DFT results

[DFT-PBE] ruthenium nickel germanide RuNiGe₄ (R3̄m) (remark: doubtful: it includes the strain energy of another functional's geometry): E_f = -0.1 eV/atom
[DFT-PBE] Ti-Nb-Al compound TiNbAl₆ (C2/m): E_f = -0.4 eV/atom
[DFT-PBE] Si₅C₃SnGe (Cm): E_f = 0.2 eV/atom
[PET-MAD-S 1.6 (machine-learned potential)] hexagonal Na3Bi (P63/mmc): E_f = -0.4 eV/atom [experiment: formation enthalpy = -45.5 kcal/mol (hexagonal, 298 K)]